## Li₂GeSe₃ (space group Imm2), +2% biaxial strain parallel to (001)
PBEsol+D3 results
lowest zone-center optical phonon frequency (negative if imaginary): 40.76 1/cm

## ZrV₃B₄ (zirconium vanadium boride) (space group Pmm2)
PET-OMat-S (machine-learned potential) results
lowest zone-center optical phonon frequency (negative if imaginary): 156.1 1/cm

## Mg₄CdZnO₆ (magnesium cadmium zinc oxide) (space group P3̄m1)
GGA-PBEsol results
lowest zone-center optical phonon frequency (negative if imaginary): 73.11 1/cm
mean electronic dielectric constant ε∞: 3.956
energy at which optical absorption first reaches 10 per micrometre: 3.703 eV
589 nm reflectivity: 12.81 %
RI at 589 nm: 2.115
imaginary refractive index (589 nm): 0.001

## intermetallic Ir₂CuAl (space group Fm3̄m)
DFT-LDA results
lowest zone-center optical phonon frequency (negative if imaginary): 137.2 1/cm

## K3AgTe (space group P63/m)
SevenNet-l3i5 (machine-learned potential) results
lowest zone-center optical phonon frequency (negative if imaginary): -26.91 1/cm

## intermetallic Ta₂RhPd (space group P4/mmm)
PET-OMat-S (machine-learned potential) results
lowest zone-center optical phonon frequency (negative if imaginary): 94.87 1/cm

## BaZnO₂ (barium zinc oxide) (space group P3₁21)
PET-MAD-S 1.6 (machine-learned potential) results
lowest zone-center optical phonon frequency (negative if imaginary): 73.90 1/cm

## Na4H2O2BrCl (space group Pm), -3% uniaxial strain along [010], other dimensions held
PET-OMat-S (machine-learned potential) results
lowest zone-center optical phonon frequency (negative if imaginary): 69.30 1/cm